Crystal; Case; Method; Remark; Density of states at the Fermi level [states/(eV atom)]
Co65Mo35 in the amorphous state; melt-quenched, ferromagnetic initial moments; LDA on PBEsol geometries; a learned potential made the glass; 1.3